monoclinic Fe2CoPdNi2 [#12], (100) facet, 3.8 Å thin film by DFT-PBEsol → work function 4.25 eV
orthorhombic Sc2Zn3Si [#69], neutral Sc vacancy defect (VSc) (next to 2 Sc, 2 Si and 10 Zn), 36-atom simulation cell, with respect to the elemental phases by DFT-HSE06 (remark: doubtful: it includes the strain energy of another functional's geometry) → formation energy 2.67 eV
Ge7S2SeTe4 [Cm], neutral S vacancy (site 1 of 2), 42-atom cell, from the pure elements by DFT-PBEsol → formation energy 2.12 eV
orthorhombic Fe3B4 [#71] by DFT-r2SCAN → density of states within about 0.2 eV of the Fermi level 0.398 states/eV per atom, spin polarisation near the Fermi level -35.04 %, largest spin moment on one atom 1.709 μB
monoclinic NbTi2SnS8 [#5], Ti-site Zr (ZrTi) (site 1 of 2), site fraction 1/8 by MACE-MPA-0 (machine-learned potential) (remark: doubtful: it includes the strain energy of another functional's geometry) → substitution energy -0.62 eV
tetragonal MgCoNi2N [#123], neutral N vacancy defect (VN), supercell of 30 atoms by DFT-HSE06 → density of states within about 0.4 eV of the Fermi level 0.186 states/eV per atom, spin polarisation near the Fermi level -21.53 %, net spin moment of the cell 11.37 μB, largest spin moment on one atom 1.861 μB
trigonal In5GaSe3S3 [#156] by MACE-MPA-0+D3(BJ) (machine-learned potential) → elastic constant C44 10.72 GPa, Poisson's ratio (Hill average) 0.248
trigonal FeAg3C6N6 [#162], C-site P (PC), site fraction 1/12 by optB88-vdW → density of states within about 0.4 eV of the Fermi level 0.330 states/eV per atom, spin polarisation near the Fermi level -32.90 %, largest spin moment on one atom 0.731 μB